| Crystal | Case | Method | sum of Al atomic spin populations [electrons] | sum of N atomic spin populations [electrons] | sum of O atomic spin populations [electrons] | sum of Zn atomic spin populations [electrons] |
|---|---|---|---|---|---|---|
| α-aluminum oxide | nitrogen at the oxygen position complexed with zinc at the aluminum position, q = -1, S = 1/2, approximately C1 symmetry | r²SCAN on HSE06 geometries | 0.00 | 0.77 | 0.17 | 0.05 |